| Formula | System | Theory | Remark | Transition level above valence band of monolayer WS2 (+3/+2) [eV] |
|---|---|---|---|---|
| an O vacancy with added H near the interface of amorphous HfO2 on monolayer WS2 | 1.1 Å into the amorphous HfO2 from interface 1 | HSE06+D3(BJ) | one site in one model; one charge is only metastable; the passivant doesn't stay bonded at the defect; includes a wider rearrangement of the stack; this method missed its lab check | 3.84 |